Simulation summary

Task: estimate the TM result for Cr4Zn2CAs (P-3m1) (remark: doubtful: it includes the strain energy of another functional's geometry).
Answer: formation energy from the elements 0.15 eV/atom